When Cu2PdSiTe4 [I-42m] is calculated with r2SCAN+rVV10, the L* is 56, the a* value is 9, the b* coordinate in CIELAB colour space is -5 and the metric chroma C*ab is 10.
We ran DFT-r2SCAN on tetragonal ZrPt9In2 intermetallic [P4/mmm, no. 123] and found that its L* is 84, its a* value is -1, its b* coordinate in CIELAB colour space is 0.00 and its metric chroma C*ab is 1.